[HSE06 (partly with r2SCAN force constants) + T-matrix and Boltzmann transport] beta-Si3N4 [P63/m], C at an interstitial site (C_i), charge -2, no free-carrier scattering, 1e20 defects/cm³ (remark: the same calculation in r2SCAN missed its lab check on dopants that give free carriers; the defect's scattering is probably a little low; this method makes the pure crystal's conductivity far too high): lattice thermal conductivity at 300 K (perpendicular to c) = 67.7 W/(m K), lattice thermal conductivity at 300 K (along c) = 124 W/(m K)
[r2SCAN + T-matrix and Boltzmann transport] ZnInGaO4 [R3m], Ce-on-Ga substitution (Ce_Ga), ordered model, charge +1, no free-carrier scattering, 1e20 defects/cm³ (remark: this method missed its lab check on dopants that give free carriers; the defect's scattering is probably a little low; the real, disordered material conducts heat much less well): lattice thermal conductivity at 300 K (perpendicular to c) = 20.9 W/(m K), lattice thermal conductivity at 300 K (along c) = 14.8 W/(m K)
[r2SCAN + T-matrix and Boltzmann transport] AlSb, Co-on-Al substitution (Co_Al), charge -1, 3 unpaired electrons, no free-carrier scattering, 1e20 defects/cm³ (remark: this method missed its lab check on dopants that give free carriers; leaves out scattering by the defect's spin or reorientation): lattice thermal conductivity at 300 K (with only the defect's mass change) = 53.1 W/(m K)
[HSE06 (partly with r2SCAN force constants) + T-matrix and Boltzmann transport] corundum-type Ga2O3, Zn at an interstitial site (Zn_i), charge +2, no free-carrier scattering, 1e20 defects/cm³, averaged over directions (remark: the same calculation in r2SCAN missed its lab check on dopants that give free carriers; the defect's scattering is probably a little low): lattice thermal conductivity at 300 K (with only the defect's force-constant change, as if it had no mass) = 11.8 W/(m K)
[r2SCAN + T-matrix and Boltzmann transport] ZnTe [F-43m], B on Zn's site, charge +1, no free-carrier scattering (remark: this method missed its lab check on dopants that give free carriers; the defect's scattering is probably a little low): lattice thermal conductivity at 300 K (1e17 defects/cm³) = 18.1 W/(m K), lattice thermal conductivity at 300 K (1e18 defects/cm³) = 18.0 W/(m K), lattice thermal conductivity at 300 K (1e19 defects/cm³) = 17.5 W/(m K), lattice thermal conductivity at 300 K (1e20 defects/cm³) = 14.1 W/(m K), lattice thermal conductivity at 300 K (1e21 defects/cm³) = 7.05 W/(m K)
[PBEsol (partly with r2SCAN force constants) + T-matrix and Boltzmann transport] bixbyite In2O3, Ni at an interstitial site (Ni_i), charge +2, 2 unpaired electrons, no free-carrier scattering, 1e20 defects/cm³ (remark: the same calculation in r2SCAN missed its lab check on dopants that give free carriers; the defect's scattering is probably a little low; leaves out scattering by the defect's spin or reorientation): lattice thermal conductivity at 300 K (with only the defect's force-constant change, as if it had no mass) = 10.9 W/(m K)
[HSE06 (partly with r2SCAN force constants) + T-matrix and Boltzmann transport] tetragonal GeO2, B at an interstitial site (B_i), charge +3, no free-carrier scattering, 1e20 defects/cm³, averaged over directions (remark: the same calculation in r2SCAN missed its lab check on dopants that give free carriers; the defect's scattering is probably a little low): lattice thermal conductivity at 300 K (free paths limited by boundaries to 20 nm) = 12.1 W/(m K), lattice thermal conductivity at 300 K (free paths limited by boundaries to 100 nm) = 19.8 W/(m K), lattice thermal conductivity at 300 K (free paths limited by boundaries to 1000 nm) = 29.5 W/(m K)
[PBEsol (partly with r2SCAN force constants) + T-matrix and Boltzmann transport] wurtzite GaN [P63mc], Pt on Ga's site, charge -1, 2 unpaired electrons, no free-carrier scattering, 1e20 defects/cm³, averaged over directions (remark: the same calculation in r2SCAN missed its lab check on dopants that give free carriers; the defect's scattering is probably a little low; leaves out scattering by the defect's spin or reorientation): lattice thermal conductivity at 300 K (with only the defect's force-constant change) = 72.7 W/(m K)